Computed values

Calculations on an O vacancy with added S near the interface of nitrided SiO2 on the polar faces of 4H-SiC (0.9 Å into the amorphous SiO2 from interface 1, the Si face, (0001), of 4H-SiC against nitrided SiO2) with HISS (remark: one site in one model; not checked against measurements) yield a passivation reaction energy (negative if exothermic) exchanging atoms with orthorhombic S8 (Fermi level at mid-gap of 4H-SiC) of -2.17 eV and a passivation reaction energy (negative if exothermic) from H2S, releasing H2 (Fermi level at mid-gap of 4H-SiC) of -1.67 eV.
Calculations on O-deficient site (V_O) with added S close to the a-HfO₂/a-SiO₂ interface (0.3 Å into the amorphous HfO2 from interface 1) with hybrid DFT (HSE06) (remark: one site in one model; a lower structure may be missing; not checked against measurements) yield an energy of the passivation reaction exchanging atoms with orthorhombic S₈ (negative if exothermic), Fermi energy at mid-gap of amorphous HfO₂ of -1.10 eV and a reaction energy of defect + H₂S → passivated defect + H₂ (negative if exothermic), Fermi level at mid-gap of amorphous HfO₂ of -0.68 eV.
Calculations on the Si dangling bond backed by N_2O, with added S, in the interface region of Si₄O₅N₂ on a Si(001) substrate (1.9 Å into the amorphous Si4O5N2 from interface 1) with hybrid DFT (HSE06) (remark: one site in one model; the site was built around H, so may be tight; a lower structure may be missing; not checked against measurements) yield a passivation reaction energy (negative if exothermic) exchanging atoms with orthorhombic S8 (Fermi level at mid-gap of Si) of -0.10 eV and a passivation energy ΔE_pass with H₂S as precursor and H₂ as by-product (negative = exothermic), EF at midgap of Si of 0.33 eV.